* Rb2PdF6 (space group Fm-3m), -3% biaxial strain in the (001) plane: SevenNet-l3i5 (machine-learned potential) ΔE vs. the undeformed cell 2.836 meV per atom, average in-plane stress (tensile positive) -0.859 GPa
* Zr2HfO6 (space group P-3m1), at 10 GPa: DFT-PBE electron effective mass m* 0.86 m₀
* β-Ga2O3, +1.5% uniaxial strain along [100]: DFT-PBEsol maximum first-shell bond length around gallium 2.075 angstrom, mean strain normal to the load axis -0.460 %
* Ga2Al2P3Sb (space group Pm): MACE-MPA-0 (machine-learned potential) formation energy per atom -0.42 eV atom⁻¹
* Mg2SnGeN4 (space group Pc), +2% uniaxial strain along [001], other dimensions held: DFT-PBEsol directionally averaged hole effective mass (harmonic mean) 0.484 m₀, ΔE vs. the undeformed cell 3.515 meV per atom, σ (uniaxial, tension positive) 4.568 GPa
* Ag2Cu2TeO6 (space group C2/m): DFT-r2SCAN formation energy per atom -0.71 eV atom⁻¹
* Mg3PdCu8 (space group P-4m2), +2.25% shear strain between [100] and [001]: MACE-MPA-0 (machine-learned potential) ΔE vs. the undeformed cell 1.138 meV per atom, shearing stress 1.146 GPa
* RuRh (space group P2/m), +2.25% biaxial strain in the (010) plane, other dimensions held: rev-vdW-DF2 (remark: doubtful: it includes the strain energy of another functional's geometry) ΔE vs. the undeformed cell 45.35 meV per atom